Simulation summary

[rev-vdW-DF2] dissociation of adsorbed COH into adsorbed CO and H on the N/Ti-terminated TiN(100) surface (remark: not checked against measurements): ΔE_rxn (species adsorbed separately) = -0.77 eV
[rev-vdW-DF2] surface reaction AlH₃Cl(ads) + MoCl₃(ads) → MoHCl₃(ads) + AlH₂Cl(ads) on Mo(110) (remark: this method puts whole depositions too far uphill; a bond is so stretched that an adsorbate may be little more than its pieces): ΔE_rxn (species adsorbed separately) = -1.02 eV
[rev-vdW-DF2] reaction Ru(EtCp)* + O* → Ru* + cyclo[C(CH2CH3)(O)CHCHCHCH]* on Ru(0001) (remark: this method puts whole depositions too far uphill): ΔE_rxn (species adsorbed separately) = 1.47 eV
[rev-vdW-DF2] loss of one H atom from adsorbed CH₃NHC to the W(110) surface, leaving CH₃NC* and H* (remark: not checked against measurements): ΔE_rxn (species adsorbed separately) = -0.62 eV